First-principles data

La(Al)-Cu(i) in corundum (aluminium oxide) (charge 0, spin 1/2, about C1 symmetry, nucleus: Cu with 3 O at 1.95 to 2.00 Å and 1 Al at 2.17 Å, part of the defect and with the most spin) was studied in DD-PBE0 on HSE06 geometries (remark: not checked against measurements; this charge is never the stable one), where its e²Qq/h for ⁶³Cu equals 16.8 MHz. A Cu(Ge) center in rutile germanium oxide (space group P4_2/mnm) (charge 0, spin 3/2, about Cs symmetry, nucleus: Cu with 6 O at 1.90 to 1.98 Å, part of the defect and with the most spin) was studied in r2SCAN on HSE06 geometries (remark: not checked against measurements), where its e²Qq/h for ⁶³Cu equals 2.85 MHz. N(O)-Cu(i) in baddeleyite-type hafnium dioxide (charge +1, spin 1/2, on the O site with 3 Hf at a mean 2.08 Å, about C1 symmetry, nucleus: Cu with 1 N at 1.90 Å, 3 O at 1.94 to 1.95 Å and 2 Hf at 2.52 to 2.54 Å, part of the defect and with the most spin) was studied in HSE06 (remark: not checked against measurements), where its e²Qq/h for ⁶³Cu equals -16.2 MHz and its η equals 0.71. Ga on Si's site next to interstitial Cu in alpha-quartz SiO2 (space group P3221) (charge +1, spin 1/2, about C1 symmetry, nucleus: Cu with 4 O at 1.85 to 2.37 Å, part of the defect and with the most spin) was studied in HSE06 (remark: not checked against measurements), where its e²Qq/h for ⁶³Cu equals 75.9 MHz and its η equals 0.59.